## AlInNSb (P3m1, trigonal)
DFT-r2SCAN results
enthalpy of formation: -0.1 eV per atom